Computed values

compound; space group; method; calculated least direct gap with spin-orbit coupling [eV]
Tl2BiAuBr6; P1; r2SCAN+rVV10; 2.42